Calculated properties

Q: What does PBEsol on r2SCAN+rVV10 geometries give for a wurtzite Al0.67Sc0.33N(0001) capacitor with short-circuited Pt(111) electrodes (8 cation planes thick, ordered alloy with zigzag chains of the rarer cation, fcc Pt strained to fit the film, abrupt single-domain model, with Al in place of the metal of the electrode's first plane at its top interface) (remark: not checked against measurements; an electrode reconstructed; such voltages were far off in lab checks, mostly with the wrong sign)?
A: The (φ_n^top − φ_n^bottom)/e at zero displacement field is -0.22 V.

Q: What does PBEsol on r2SCAN+rVV10 geometries give for the Ru/o-HfO2/Ru stack in short circuit ((111)-oriented Pca2_1 film, (0001)-oriented metal) (6 cation planes thick, hcp Ru strained to fit the film, abrupt single-domain model, polarization counted from cubic fluorite, with 1/2 O added and 1/2 H added for each outermost cation at its top interface) (remark: not checked against measurements; such voltages were far off in lab checks, mostly with the wrong sign)?
A: The (φ_n^top − φ_n^bottom)/e at zero displacement field is 0.18 V.

Task: estimate the RPBE on r2SCAN+rVV10 geometries result for a shorted capacitor of polar (Pca21) Hf0.5Zr0.5O2 (001) between O-ended IrO2(100) electrodes (8 cation planes thick, ordered alloy, rutile IrO2 strained to fit the film, abrupt single-domain model, polarization counted from cubic fluorite, with 1 O added for each outermost cation at its top interface) (remark: not checked against measurements; carriers spilled into the film in r2SCAN+rVV10, so barriers and fields reflect a pinned band edge, not the interface; such voltages were far off in lab checks, mostly with the wrong sign).
Answer: (φ_n^top − φ_n^bottom)/e at zero displacement field 1.74 V

Q: What does r2SCAN+rVV10 give for the W/o-Hf0.5Zr0.5O2/W stack in short circuit ((001)-oriented Pca2_1 film, (110)-oriented metal) (8 cation planes thick, ordered alloy, bcc W strained to fit the film, single domain, polarization counted from cubic fluorite, with Ga in place of all the outermost cations and 1/2 O removed for each outermost cation at its top interface) (remark: not checked against measurements; an interface reacted; such voltages were far off in lab checks, mostly with the wrong sign)?
A: The (φ_n^top − φ_n^bottom)/e at zero displacement field is 0.64 V.

Q: What does LDA on r2SCAN+rVV10 geometries give for an orthorhombic (Pca2_1) HfO2(001) ferroelectric capacitor with Ti-terminated TiN(111) electrodes at zero bias (8 cation planes thick, rock-salt TiN strained to fit the film, abrupt single-domain model, polarization counted from cubic fluorite, with 1/2 O removed and 1/2 N added for each outermost cation at its top interface) (remark: not checked against measurements; a band edge is near the Fermi level in r2SCAN+rVV10, so carriers may spill into the film; electrons in the film probably pin an interface's barrier; such voltages were far off in lab checks, mostly with the wrong sign)?
A: The (φ_n^top − φ_n^bottom)/e at zero displacement field is -0.18 V.

Task: estimate the TASK on r2SCAN+rVV10 geometries result for an orthorhombic (Pca2_1) Hf0.5Zr0.5O2(001) ferroelectric capacitor with N-terminated TiN(111) electrodes at zero bias (8 cation planes thick, ordered alloy, rock-salt TiN strained to fit the film, abrupt single-domain model, polarization counted from cubic fluorite, with 1 O removed for each outermost cation at its top interface) (remark: not checked against measurements; an electrode reconstructed; such voltages were far off in lab checks, mostly with the wrong sign).
Answer: (φ_n^top − φ_n^bottom)/e at zero displacement field -1.44 V

Task: estimate the LDA on r2SCAN+rVV10 geometries result for the W/o-ZrO2/W stack in short circuit ((001)-oriented Pca2_1 film, (110)-oriented metal) (8 cation planes thick, bcc W strained to fit the film, abrupt single-domain model, polarization counted from cubic fluorite, with 1/2 O added and 1/2 H added for each outermost cation at its top interface) (remark: not checked against measurements; such voltages were far off in lab checks, mostly with the wrong sign).
Answer: (φ_n^top − φ_n^bottom)/e at zero displacement field -0.29 V

Q: What does TASK on r2SCAN+rVV10 geometries give for the Mo/o-HfO2/Mo stack in short circuit ((001)-oriented Pca2_1 film, (110)-oriented metal) (8 cation planes thick, bcc Mo strained to fit the film, abrupt single-domain model, polarization counted from cubic fluorite, with 1/2 N added for each outermost cation at its top interface) (remark: not checked against measurements; such voltages were far off in lab checks, mostly with the wrong sign)?
A: The (φ_n^top − φ_n^bottom)/e at zero displacement field is -0.22 V.

Task: estimate the RPBE on r2SCAN+rVV10 geometries result for a shorted capacitor of polar (Pca21) ZrO2 (001) between Ti-ended TiN(111) electrodes (8 cation planes thick, rock-salt TiN strained to fit the film, abrupt single-domain model, polarization counted from cubic fluorite, with 1 O added for each outermost cation at its top interface) (remark: not checked against measurements; such voltages were far off in lab checks, mostly with the wrong sign).
Answer: (φ_n^top − φ_n^bottom)/e at zero displacement field 0.47 V